Computed values

amorphous InGaZnO4 (cooled at 270 K/ps), Ga atom (bonded to 4 O; 3.22 Å from the defect) at an O vacancy holding one H (charge +1; as H on metal; the missing O was bonded to 1 In, 1 Ga and 2 Zn; nearest metals Ga at 1.9 Å, Zn at 2.0 Å, In at 2.1 Å, Zn at 2.6 Å and Ga at 3.5 Å); LAK on r2SCAN geometries (remark: such values missed their lab check; a learned potential made the glass; the sign means little, as η is near 1); quadrupole coupling C_Q of ⁷¹Ga: -20.2 MHz